Computed values

Compound & Space group & Case & Theory & Remark & Result \\
\hline
ion-pair process e⁻ + CoCl$_2$(NH$_3$) → [CoCl$_2$]⁻ + [NH$_3$]⁺ + e⁻ (gas phase) & - & - & B2GP-PLYP-D3(BJ)//ωB97X-D3(BJ) & not checked against measurements; spin-contaminated & thermochemical threshold energy at 0 K 8.45 eV \\
polar orthorhombic (Pca21) ZrO2 with La on 3.12% of the cation sites, Gd on 3.12% of the cation sites and compensating vacancies on 1.56% of the O sites & - & stress-free, one quasi-random Zr30LaGdO63 cell, uniform polarization reversal through the tetragonal structure & r²SCAN & not checked against measurements & switching barrier 35.9 meV per formula unit; energy of the reversed state relative to the start, with the dopants left in place 25.9 meV per formula unit; spontaneous polarization (half the charge switched along c) 45.4 μC/cm² \\
*CH$_3$C(CH)O → *CH$_3$CCH + *O on the Ni/Si-terminated NiSi(111) facet & - & - & harmonic transition-state theory on optB88-vdW//rev-vdW-DF2 & the same calculation in rev-vdW-DF2 missed its lab check on barriers & log10 of the forward rate constant in s⁻¹ (200 °C) 1.4; log10 of the forward rate constant in s⁻¹ (300 °C) 3.3; log10 of the forward rate constant in s⁻¹ (400 °C) 4.6; log10 of the backward rate constant in s⁻¹ (300 °C, per site at unit coverages) -3.4 \\
α-aluminum(III) oxide & R$\bar{3}$c, rhombohedral & S diffusing interstitially, path: the lowest for long-range travel, charge -2 & HSE06 & not checked against measurements & migration barrier 2.32 eV \\
zinc monoxide (ZnO) & - & Mn interstitial defect ($\mathrm{Mn_{i}}$) & DD-RSH-CAM & a lower state may be missing; less sure for a partly filled d or f shell; the host's gap may be too wide; this method missed its lab check & transition level above valence band (+3/+2) 0.90 eV; transition level below conduction band (+3/+2) 3.04 eV \\
CaZrO$_3$ with the perovskite structure & - & biaxially strained (111) film, ε = 0%, space group P21/c, pseudo-cubic frame with a ≤ b ≤ c & r2SCAN+rVV10 & this method missed its lab check; r2SCAN+rVV10 missed a lab check of how strain shifts anatase's soft mode & soft-mode frequency along a 85 cm-1; soft-mode frequency along b 178 cm-1; soft-mode frequency along c 178 cm-1; soft-mode share of the ionic permittivity along a 0.63; soft-mode share of the ionic permittivity along b 0.14; soft-mode share of the ionic permittivity along c 0.14 \\
gas-phase reaction Bi(NEtMe)3 + H2O → Bi(NEtMe)2(OH) + HNEtMe & - & - & r2SCAN-D4//PBE0-D3(BJ) & not checked against measurements & reaction enthalpy at 298 K -30.3 kJ/mol \\
gas-phase reaction BMe2(NEt2) → BHMe2 + EtN=CHMe & - & - & ωB97M-V//PBE0-D3(BJ) & not checked against measurements & reaction enthalpy at 298 K 208.9 kJ/mol; Gibbs energy of reaction at 298 K and 1 bar 151 kJ/mol; Gibbs energy of reaction at 500 K and 1 bar 111 kJ/mol; Gibbs energy of reaction at 700 K and 1 bar 71 kJ/mol \\
cubic germanium (Ge) & Fd$\bar{3}$m, cubic & Sn substituting for Ge at the 90° Shockley partial, Burgers vector 1/6⟨112⟩, line along ⟨110⟩, glide plane (111), core structure: glide set, with the single-period reconstruction, one defect per 16.1 Å of line & HSE06 on r2SCAN geometries & not checked against measurements; an electronic state is unsure & most stable charge state (at the core, Fermi level at mid-gap) 0.00 e; most stable charge state (in the bulk, Fermi level at mid-gap) 0.00 e \\
amorphous In-Ga-Zn oxide (In:Ga:Zn = 1:1:2) & - & Zn atom (bonded to 4 O; 3.18 Å from the defect) at an O vacancy (charge +2; the missing O was bonded to 2 In and 2 Zn; nearest metals In at 2.0 Å, Zn at 2.4 Å, In at 2.5 Å, Zn at 3.2 Å and Zn at 3.3 Å) & r²SCAN & not checked against measurements; a learned potential made the glass; includes a lasting rearrangement of the glass; without the cell's charged background, about 0.2 eV higher per unit of positive charge; with the core hole its sign may differ & initial-state Zn 1s binding-energy shift (relative to its element's mean in the defect-free film) -0.24 eV; initial-state Zn 1s binding-energy shift (relative to the same atom without the defect) -0.16 eV \\
reaction Mo(cyclo[C(CHCH3)CHCHCHCHCH])(PhEt)* → Mo(PhEt)* + cyclo[C(CHCH3)CHCHCHCHCH]* on Mo(110) & - & PhEt: ethylbenzene & harmonic transition-state theory on optB88-vdW//rev-vdW-DF2 & the same calculation in rev-vdW-DF2 missed its lab check on barriers; the barrier may be far too high, as the path may not begin at the reactant's lowest pose & log10 of the forward rate constant in s⁻¹ (200 °C) 6.9; log10 of the forward rate constant in s⁻¹ (300 °C) 8.1; log10 of the forward rate constant in s⁻¹ (400 °C) 8.9; log10 of the backward rate constant in s⁻¹ (300 °C, per site at unit coverages) 3.1 \\
amorphous 1:3:2 indium-gallium-zinc oxide & - & Ga atom (bonded to 4 O; 3.61 Å from the defect) at an O vacancy holding one H (charge -1; as H on metal; the missing O was bonded to 1 In and 2 Ga; nearest metals Ga at 1.5 Å, Ga at 1.7 Å, In at 2.7 Å, Zn at 3.1 Å and In at 3.5 Å) & r²SCAN & not checked against measurements; a learned potential made the glass; metals trap two of the electrons, and in HSE06 such forms are almost never as stable as charge +1; without the cell's charged background, about 0.2 eV higher per unit of positive charge; with the core hole its sign may differ & initial-state Ga 1s binding-energy shift (relative to its element's mean in the defect-free film) 0.24 eV; initial-state Ga 1s binding-energy shift (relative to the same atom without the defect) -0.06 eV \\
slab model of the antipolar orthorhombic Pbca ZrO$_2$ (201) surface (free-standing, 8 cation layers) & - & clean slab, indexed to a 10.1 × 5.3 × 5.1 Å bulk cell & r2SCAN+rVV10 & not checked against measurements & spacing between cation layers 1 and 2 (counted from the surface, mean of both faces) 1.703 Å; spacing between cation layers 2 and 3 (counted from the surface, mean of both faces) 1.777 Å; spacing between cation layers 3 and 4 (counted from the surface, mean of both faces) 1.793 Å; spacing between cation layers 4 and 5 (counted from the surface, mean of both faces) 1.765 Å \\
free pair of neutral beryllium and mercury atoms & - & most stable electronic state found & scalar-relativistic r2SCAN & - & highest occupied orbital energy (0.45 Å apart) -5.29 eV; highest occupied orbital energy (0.5 Å apart) -5.28 eV; highest occupied orbital energy (0.6 Å apart) -5.31 eV; highest occupied orbital energy (0.7 Å apart) -5.23 eV; highest occupied orbital energy (0.8 Å apart) -4.40 eV; highest occupied orbital energy (0.9 Å apart) -4.16 eV \\
HF attack on a Ge(OH)$_3$-OSi(OH)$_3$ cluster representing oxidized SiGe with Ge–O bond rupture in aqueous medium & - & 3 additional explicit water molecules, 1 M etchant, associative mechanism & B3LYP-D4/C-PCM & this method missed its lab check & Gibbs energy rise at 25 °C (between the two points that set ωB97M-V's barrier) 19.1 kJ/mol \\
Cu at the Ir(111)/TaN(0001) coincidence interface with Ta-terminated WC-type TaN & - & Γ = 1/1.02 atoms/nm², 16:13 interface supercell, twisted by 13.9°, TaN lattice strained 2.7% and 2.7% & r²SCAN & this method missed its lab check; an idealized interface, with no sites tried inside the TaN; the host has moments that may be an artifact; the conductor would break within itself first & Rice-Wang change in the work of separation per solute atom (negative if embrittling) (solute on the TaN fracture surface) -0.33 eV; change in the work of separation per area (solute on the TaN fracture surface) -0.05 J/m² \\